First-principles data

Crystal; Space group; System; Method; Interatomic distance for the most elongated Mo–Mo neighbor pair under 0% tensile strain [Å]; Interatomic distance for the most elongated Mo–Mo neighbor pair under 1% tensile strain [Å]; Interatomic distance for the most elongated Mo–Mo neighbor pair under 2.5% tensile strain [Å]; Interatomic distance for the most elongated Mo–Mo neighbor pair under 5% tensile strain [Å]; Interatomic distance for the most elongated Mo–Mo neighbor pair under 7.5% tensile strain [Å]; Interatomic distance for the most elongated Mo–Mo neighbor pair under 10% tensile strain [Å]
Mo; #229; ordered alloy with Ti substituting for 1 of 16 Mo atoms, Mo15Ti (Pm-3m), neutral cell, [100] uniaxial tension with lateral and shear stresses relaxed; r2SCAN; 3.160; 3.194; 3.243; 3.327; 3.410; 3.493